{"formula": "MoO2F2 adsorbed on Mo(110)", "xc": "detailed balance with unit sticking on r²SCAN+rVV10//rev-vdW-DF2", "remark": "the same calculation in rev-vdW-DF2 missed its lab check on binding energies", "log10 k_des(200 °C) in s⁻¹": -30.0, "log10 k_des(300 °C) in s⁻¹": -21.7, "log10 k_des(400 °C) in s⁻¹": -15.9}
{"formula": "Al-terminated RuAl(100) slab carrying adsorbed Al(CH3CH(CH2)CH3)F2", "xc": "detailed balance with unit sticking on optB88-vdW//rev-vdW-DF2", "remark": "the same calculation in rev-vdW-DF2 missed its lab check on binding energies", "log10 k_des(200 °C) in s⁻¹": -9.6, "log10 k_des(300 °C) in s⁻¹": -4.8, "log10 k_des(400 °C) in s⁻¹": -1.4}
{"formula": "Hacac(ads) on Ru(0001)", "case": "Hacac: acetylacetone (enol)", "xc": "detailed balance with unit sticking on optB88-vdW//rev-vdW-DF2", "remark": "the same calculation in rev-vdW-DF2 missed its lab check on binding energies", "log10 k_des(200 °C) in s⁻¹": 1.2, "log10 k_des(300 °C) in s⁻¹": 4.4, "log10 k_des(400 °C) in s⁻¹": 6.6}
{"formula": "HMe-amd adsorbed on Si-terminated MnP-type RhSi(011) (axes b < a < c)", "case": "HMe-amd: N,N'-dimethylacetamidine", "xc": "detailed balance with unit sticking on optB88-vdW//rev-vdW-DF2", "remark": "the same calculation in rev-vdW-DF2 missed its lab check on binding energies", "log10 k_des(200 °C) in s⁻¹": -4.1, "log10 k_des(300 °C) in s⁻¹": -0.3, "log10 k_des(400 °C) in s⁻¹": 2.3}
{"formula": "CH3CCH/Rh(211)", "xc": "detailed balance with unit sticking on rev-vdW-DF2", "remark": "this method missed its lab check on binding energies", "log10 k_des(200 °C) in s⁻¹": -14.9, "log10 k_des(300 °C) in s⁻¹": -9.2, "log10 k_des(400 °C) in s⁻¹": -5.3}
{"formula": "Al(C2H5)Cl2 on Al/Co-terminated CoAl(110)", "xc": "detailed balance with unit sticking on rev-vdW-DF2", "remark": "this method missed its lab check on binding energies; some starts fell apart, so it may be short-lived", "log10 k_des(200 °C) in s⁻¹": -1.8, "log10 k_des(300 °C) in s⁻¹": 1.5, "log10 k_des(400 °C) in s⁻¹": 3.7}
{"formula": "CH3Br on Si-terminated tetragonal WSi2(112)", "xc": "detailed balance with unit sticking on r²SCAN+rVV10//rev-vdW-DF2", "remark": "the same calculation in rev-vdW-DF2 missed its lab check on binding energies", "log10 k_des(200 °C) in s⁻¹": 10.0, "log10 k_des(300 °C) in s⁻¹": 10.7, "log10 k_des(400 °C) in s⁻¹": 11.1}
{"formula": "I2(ads) on NiSi2(111) with Si termination", "xc": "detailed balance with unit sticking on RPBE//rev-vdW-DF2", "remark": "the same calculation in rev-vdW-DF2 missed its lab check on binding energies", "log10 k_des(200 °C) in s⁻¹": 11.2, "log10 k_des(300 °C) in s⁻¹": 11.8, "log10 k_des(400 °C) in s⁻¹": 12.3}
{"formula": "Ni(CH2CHCH2)2 on Al/Ni-terminated NiAl(110)", "xc": "detailed balance with unit sticking on r²SCAN+rVV10//rev-vdW-DF2", "remark": "the same calculation in rev-vdW-DF2 missed its lab check on binding energies", "log10 k_des(200 °C) in s⁻¹": 6.4, "log10 k_des(300 °C) in s⁻¹": 8.3, "log10 k_des(400 °C) in s⁻¹": 9.7}
{"formula": "TaF5(ads) on Al3Ta(110) with Al termination", "xc": "detailed balance with unit sticking on rev-vdW-DF2", "remark": "this method missed its lab check on binding energies", "log10 k_des(200 °C) in s⁻¹": -4.7, "log10 k_des(300 °C) in s⁻¹": -0.7, "log10 k_des(400 °C) in s⁻¹": 2.0}
{"formula": "MoOI adsorbed on Mo/Si-terminated tetragonal MoSi2(110)", "xc": "detailed balance with unit sticking on r²SCAN+rVV10//rev-vdW-DF2", "remark": "the same calculation in rev-vdW-DF2 missed its lab check on binding energies", "log10 k_des(200 °C) in s⁻¹": -39.3, "log10 k_des(300 °C) in s⁻¹": -29.2, "log10 k_des(400 °C) in s⁻¹": -22.1}
{"formula": "SiBr2I2(ads) on TaSi2(10-12) with Si termination", "xc": "detailed balance with unit sticking on r²SCAN+rVV10//rev-vdW-DF2", "remark": "the same calculation in rev-vdW-DF2 missed its lab check on binding energies", "log10 k_des(200 °C) in s⁻¹": 11.2, "log10 k_des(300 °C) in s⁻¹": 12.2, "log10 k_des(400 °C) in s⁻¹": 12.9}
{"formula": "MoOCl2 adsorbed on Si-terminated Mo3Si(110)", "xc": "detailed balance with unit sticking on RPBE//rev-vdW-DF2", "remark": "the same calculation in rev-vdW-DF2 missed its lab check on binding energies; some starts fell apart, so it may be short-lived", "log10 k_des(200 °C) in s⁻¹": -4.0, "log10 k_des(300 °C) in s⁻¹": -0.1, "log10 k_des(400 °C) in s⁻¹": 2.7}
{"formula": "Zn(iPr-amd)(C2H5) adsorbed on Cu(111)", "case": "iPr-amd: N,N'-diisopropylacetamidinate", "xc": "detailed balance with unit sticking on r²SCAN+rVV10//rev-vdW-DF2", "remark": "the same calculation in rev-vdW-DF2 missed its lab check on binding energies; some starts fell apart, so it may be short-lived", "log10 k_des(200 °C) in s⁻¹": -1.1, "log10 k_des(300 °C) in s⁻¹": 2.6, "log10 k_des(400 °C) in s⁻¹": 5.1}
{"formula": "AlF/W(110)", "xc": "detailed balance with unit sticking on rev-vdW-DF2", "remark": "this method missed its lab check on binding energies", "log10 k_des(200 °C) in s⁻¹": -11.8, "log10 k_des(300 °C) in s⁻¹": -7.1, "log10 k_des(400 °C) in s⁻¹": -3.8}
{"formula": "AlH2F adsorbed on Ir(111)", "xc": "detailed balance with unit sticking on r²SCAN+rVV10//rev-vdW-DF2", "remark": "the same calculation in rev-vdW-DF2 missed its lab check on binding energies; a bond is so stretched that an adsorbate may be little more than its pieces", "log10 k_des(200 °C) in s⁻¹": -32.3, "log10 k_des(300 °C) in s⁻¹": -23.7, "log10 k_des(400 °C) in s⁻¹": -17.8}